DFT results

HISS predicts that Pb$_{3}$SnSeS$_{3}$ in Cm has a mean atomic volume of 27 Å³ per atom.